DFT results

With r2SCANh, we obtain for LaBi7Ti16O44 (P1, No. 1) a total magnetic moment per atom of 0.00 μB per atom.
Calculations on LuThRh8B8 (P-4m2, No. 115) with r²SCAN yield a total magnetic moment per atom of 0.00 μB per atom.
Calculations on HfZr5N5 (C2/m, No. 12) with r²SCAN yield a total magnetic moment per atom of 0.00 μB per atom.
Calculations on LuYO3 (P3m1, No. 156) with r²SCAN yield a total magnetic moment per atom of 0.00 μB per atom.
With HSE, we obtain for BaPt2S3 (P41212, No. 92) a total magnetic moment per atom of 0.00 μB per atom.
With r²SCAN, we obtain for Tb2OsAl4Si2 (I4/mmm, No. 139) (remark: 4f moments left out) a total magnetic moment per atom of 0.00 μB per atom.
Calculations on Sr2Cd6Sn3 (P-62m, No. 189) with GGA-PBEsol yield a total magnetic moment per atom of 0.00 μB per atom.
Calculations on MgCdTeSe (R3m, No. 160) with HSE06+D3 yield a total magnetic moment per atom of 0.00 μB per atom.
With r²SCAN, we obtain for AgZr15O32 (P1, No. 1) a total magnetic moment per atom of 0.00 μB per atom.
With r²SCAN, we obtain for NdNi4Si (Cmmm, No. 65) (remark: 4f moments left out) a total magnetic moment per atom of 0.00 μB per atom.
With r2SCAN+rVV10, we obtain for Sr3NiZn2 (Pnma, No. 62) a total magnetic moment per atom of 0.00 μB per atom.
Calculations on HfNbGaC (P63mc, No. 186) with r²SCAN yield a total magnetic moment per atom of 0.00 μB per atom.
Calculations on LiGa3As2Te2 (P-4m2, No. 115) with r2SCAN+rVV10 yield a total magnetic moment per atom of 0.00 μB per atom.
Calculations on Sr2Cu9Al (Cmmm, No. 65) with r²SCAN yield a total magnetic moment per atom of 0.00 μB per atom.
Calculations on Na2ReO3 (P63/mcm, No. 193) with r2SCAN+rVV10 yield a total magnetic moment per atom of 0.00 μB per atom.
Calculations on La2MgCo2 (Cmmm, No. 65) with GGA-PBEsol yield a total magnetic moment per atom of 0.00 μB per atom.
Calculations on BaPb3Te4 (R-3m, No. 166) with r2SCAN+rVV10 yield a total magnetic moment per atom of 0.00 μB per atom.
Calculations on RaAl2O4 (P6322, No. 182) with r2SCAN+rVV10 yield a total magnetic moment per atom of 0.00 μB per atom.
With r2SCAN+U, we obtain for CoTe2O5 (Pnma, No. 62) a total magnetic moment per atom of 0.00 μB per atom.
With r2SCAN+rVV10, we obtain for NaLiBi (Pmmn) a total magnetic moment per atom of 0.00 μB per atom.
With r²SCAN, we obtain for Pd3Pt4 (P63/m, No. 176) a total magnetic moment per atom of 0.00 μB per atom.
With r²SCAN, we obtain for olivine-type Mg2SnS4 a total magnetic moment per atom of 0.00 μB per atom.
With r²SCAN, we obtain for Ag3Cd (P4/mmm, No. 123) a total magnetic moment per atom of 0.00 μB per atom.
Calculations on Ca3Cu12PdSn16O48 (Fmm2, No. 42) with HSE (remark: the magnetic order is undecided) yield a total magnetic moment per atom of 0.10 μB per atom.